Simulation summary

crystal & system & method & remark & average binding energy per O with μ_O = E(H$_2$O, g) − E(H$_2$, g), negative if exothermic [eV] \\
\hline
layer of atomic O on the N-terminated ε-TaN(10-11) surface & 9.5 O atoms/nm² & BEEF-vdW on rescaled rev-vdW-DF2 geometries & the same calculation in rev-vdW-DF2 missed its lab check on pure metals; the layer reconstructs the surface, and other reconstructions may be lower; metastable, as a structure with a displaced host atom lies lower & -1.32 \\
a layer of atomic O on the TiN(100) surface & 5.6 O atoms/nm² & BEEF-vdW on rescaled rev-vdW-DF2 geometries & the same calculation in rev-vdW-DF2 missed its lab check on pure metals; metastable, as a structure with a displaced host atom lies lower & -0.19 \\